Calculated properties

Task: estimate the SevenNet-l3i5 (machine-learned potential) result for Cd4TeSe3 [P-43m].
Answer: Debye temperature from elastic constants 164.2 K

Task: estimate the LDA result for the (101̄0) surface plane of Ge₃C [P6₃mc] (15.6 Å thick film).
Answer: E_vac − EF 4.89 eV

Q: What does B3LYP give for CdMg₅S₆ [P31m]?
A: The calculated band gap Eg is 4.51 eV.

Task: estimate the PBE result for the (11-20) surface of NiAs-type PtBi [P63/mmc] (4.3 Å film) (remark: doubtful: it includes the strain energy of another functional's geometry).
Answer: γ_surf 0.49 J m⁻²

Q: What does PBEsol give for the (112̄0) surface plane of ordered HgSe₀.₅Te₀.₅ [R3m] (4.5 Å thick film)?
A: The mean nearest-neighbour distance is 2.633 angstrom, the slab thickness between the outermost nuclei is 2.951 angstrom and the shortest interatomic distance is 2.584 angstrom.

Task: estimate the PBE+D3(BJ) result for Sb8TeSe4S7 [Pm].
Answer: ΔHf -0.31 eV/atom

Q: What does r²SCAN give for a neutral Si vacancy (site 2 of 2) in Si2SnGeO8 [Cmm2] (24-atom cell)?
A: The total spin magnetic moment of the cell is 4 Bohr magnetons and the maximum local spin moment is 0.544 Bohr magnetons.

Task: estimate the PBE+D3(BJ) result for ordered SnS₁.₂₅Se₀.₇₅ [Pm].
Answer: average bond length from Se to its 3 closest atoms 2.701 angstrom

Task: estimate the PBEsol result for SnGe2SeTe2 [P3m1].
Answer: bulk modulus K 45 GPa

Q: What does PBE+D3(BJ) give for a 2D sheet of ReMo₂WS₈ [Pm] (N = 2 layers)?
A: The E_vac − EF is 4.26 eV.

Task: estimate the AM05 result for gallium on the aluminum site in B2 NiAl [Pm3̄m] (on 1 of 16 sublattice sites) (remark: doubtful: it includes the strain energy of another functional's geometry).
Answer: substitutional energy 0.46 eV

Task: estimate the PBEsol result for ordered Hf₀.₂₅Zr₀.₂₅Ti₀.₅GeSi [C222].
Answer: atomic volume 15.7 Å^3/atom